Computed values

compound; symmetry; functional; result
Zr5Si4; P63/mcm, No. 193; r2SCAN meta-GGA; "states at the Fermi level per eV per atom of its element (Zr 4d) 0.60; states at the Fermi level per eV per atom of its element (Si 3p) 0.14"
Hf2InSb3; P-4m2, No. 115; r2SCAN meta-GGA; "states at the Fermi level per eV per atom of its element (Hf 5d) 0.54; states at the Fermi level per eV per atom of its element (In 5s) 0.049; states at the Fermi level per eV per atom of its element (In 5p) 0.26; states at the Fermi level per eV per atom of its element (Sb 5s) 0.016; states at the Fermi level per eV per atom of its element (Sb 5p) 0.21"
Sc3IrSi3; Pnma, No. 62; r2SCAN meta-GGA; "states at the Fermi level per eV per atom of its element (Sc 3d) 0.71; states at the Fermi level per eV per atom of its element (Ir 5d) 0.43; states at the Fermi level per eV per atom of its element (Si 3p) 0.15"
SrSb; P63/mmc, No. 194; r2SCAN+rVV10; "states at the Fermi level per eV per atom of its element (Sr 4d) 0.11; states at the Fermi level per eV per atom of its element (Sb 5s) 0.017; states at the Fermi level per eV per atom of its element (Sb 5p) 0.36"
In3Sn2GeTe6; C2/m, No. 12; r2SCAN+rVV10; "states at the Fermi level per eV per atom of its element (Te 5s) 0.019; states at the Fermi level per eV per atom of its element (Te 5p) 0.32"
Mg3Pt2Ge2; Pbcm, No. 57; r2SCAN meta-GGA; "states at the Fermi level per eV per atom of its element (Pt 5d) 0.13; states at the Fermi level per eV per atom of its element (Ge 4s) 0.030; states at the Fermi level per eV per atom of its element (Ge 4p) 0.29"
CaLa8Ru4; C2/m; r2SCAN meta-GGA; "states at the Fermi level per eV per atom of its element (Ca 3d) 0.81; states at the Fermi level per eV per atom of its element (La 5d) 0.69; states at the Fermi level per eV per atom of its element (La 4f) 0.055; states at the Fermi level per eV per atom of its element (Ru 4d) 0.25"
ScTaPd6; P4/mmm; r2SCAN meta-GGA; "states at the Fermi level per eV per atom of its element (Sc 3d) 0.050; states at the Fermi level per eV per atom of its element (Ta 5d) 1.06; states at the Fermi level per eV per atom of its element (Pd 4d) 0.073"
Th5GeSb4; I4/m, No. 87; r2SCAN+rVV10; "states at the Fermi level per eV per atom of its element (Th 6d) 0.76; states at the Fermi level per eV per atom of its element (Th 5f) 0.37; states at the Fermi level per eV per atom of its element (Ge 4s) 0.006; states at the Fermi level per eV per atom of its element (Ge 4p) 0.12; states at the Fermi level per eV per atom of its element (Sb 5s) 0.006; states at the Fermi level per eV per atom of its element (Sb 5p) 0.11"
SrPtAl; Pnma, No. 62; r2SCAN meta-GGA; "states at the Fermi level per eV per atom of its element (Sr 4d) 0.39; states at the Fermi level per eV per atom of its element (Pt 5d) 0.23; states at the Fermi level per eV per atom of its element (Al 3p) 0.58"
lead palladium oxide; Imma, No. 74; r2SCAN meta-GGA; "states at the Fermi level per eV per atom of its element (Pb 6s) 0.002; states at the Fermi level per eV per atom of its element (Pb 6p) 0.007; states at the Fermi level per eV per atom of its element (Pd 4d) 0.029; states at the Fermi level per eV per atom of its element (O 2p) 0.006"
La2Rh4Sb3Te; P-4m2, No. 115; r2SCAN meta-GGA; "states at the Fermi level per eV per atom of its element (La 5d) 0.66; states at the Fermi level per eV per atom of its element (La 4f) 0.13; states at the Fermi level per eV per atom of its element (Rh 4d) 0.70; states at the Fermi level per eV per atom of its element (Sb 5s) 0.059; states at the Fermi level per eV per atom of its element (Sb 5p) 0.42; states at the Fermi level per eV per atom of its element (Te 5s) 0.12"
Ti2ReHg; P4/mmm; r2SCAN meta-GGA; "states at the Fermi level per eV per atom of its element (Ti 3d) 1.05; states at the Fermi level per eV per atom of its element (Re 5d) 0.15; states at the Fermi level per eV per atom of its element (Hg 5d) 0.045"
ZrRh4Zn2Al; P4/mmm, No. 123; r2SCAN meta-GGA; "states at the Fermi level per eV per atom of its element (Zr 4d) 0.23; states at the Fermi level per eV per atom of its element (Rh 4d) 0.29; states at the Fermi level per eV per atom of its element (Zn 3d) 0.006; states at the Fermi level per eV per atom of its element (Al 3p) 0.16"
La3Ag4Sn2; C2/m; r2SCAN meta-GGA; "states at the Fermi level per eV per atom of its element (La 5d) 0.42; states at the Fermi level per eV per atom of its element (La 4f) 0.058; states at the Fermi level per eV per atom of its element (Ag 4d) 0.023; states at the Fermi level per eV per atom of its element (Sn 5s) 0.008; states at the Fermi level per eV per atom of its element (Sn 5p) 0.24"
Sc2PtCuGa4; Amm2, No. 38; r2SCAN meta-GGA; "states at the Fermi level per eV per atom of its element (Sc 3d) 0.61; states at the Fermi level per eV per atom of its element (Pt 5d) 0.12; states at the Fermi level per eV per atom of its element (Cu 3d) 0.084; states at the Fermi level per eV per atom of its element (Ga 4s) 0.018; states at the Fermi level per eV per atom of its element (Ga 4p) 0.17"
Sr2Au3InGe4; P-4m2, No. 115; r2SCAN meta-GGA; "states at the Fermi level per eV per atom of its element (Sr 4d) 0.20; states at the Fermi level per eV per atom of its element (Au 5d) 0.099; states at the Fermi level per eV per atom of its element (In 5s) 0.080; states at the Fermi level per eV per atom of its element (In 5p) 0.10; states at the Fermi level per eV per atom of its element (Ge 4s) 0.038; states at the Fermi level per eV per atom of its element (Ge 4p) 0.33"
Sr2PdAu3Al4; P-4m2; r2SCAN meta-GGA; "states at the Fermi level per eV per atom of its element (Sr 4d) 0.55; states at the Fermi level per eV per atom of its element (Pd 4d) 0.20; states at the Fermi level per eV per atom of its element (Au 5d) 0.094; states at the Fermi level per eV per atom of its element (Al 3p) 0.55"
HfZr5Ga3; P63/mcm; r2SCAN meta-GGA; "states at the Fermi level per eV per atom of its element (Hf 5d) 1.39; states at the Fermi level per eV per atom of its element (Zr 4d) 1.13; states at the Fermi level per eV per atom of its element (Ga 4s) 0.026; states at the Fermi level per eV per atom of its element (Ga 4p) 0.21"
La2In8Ga; P4/mmm; r2SCAN meta-GGA; "states at the Fermi level per eV per atom of its element (La 5d) 0.48; states at the Fermi level per eV per atom of its element (La 4f) 0.13; states at the Fermi level per eV per atom of its element (In 5s) 0.082; states at the Fermi level per eV per atom of its element (In 5p) 0.27; states at the Fermi level per eV per atom of its element (Ga 4s) 0.097; states at the Fermi level per eV per atom of its element (Ga 4p) 0.14"
L12 ScPd3; -; r2SCAN meta-GGA; "states at the Fermi level per eV per atom of its element (Sc 3d) 0.39; states at the Fermi level per eV per atom of its element (Pd 4d) 0.48"
Sc8Zr2In; C2/m; r2SCAN meta-GGA; "states at the Fermi level per eV per atom of its element (Sc 3d) 1.12; states at the Fermi level per eV per atom of its element (Zr 4d) 1.02; states at the Fermi level per eV per atom of its element (In 5s) 0.012; states at the Fermi level per eV per atom of its element (In 5p) 0.41"
Pt2Ge; I4/mmm, No. 139; r2SCAN meta-GGA; "states at the Fermi level per eV per atom of its element (Pt 5d) 0.19; states at the Fermi level per eV per atom of its element (Ge 4s) 0.052; states at the Fermi level per eV per atom of its element (Ge 4p) 0.21"
Pt2Ag2B; P4/mbm; r2SCAN meta-GGA; "states at the Fermi level per eV per atom of its element (Pt 5d) 0.11; states at the Fermi level per eV per atom of its element (Ag 4d) 0.028; states at the Fermi level per eV per atom of its element (B 2p) 0.096"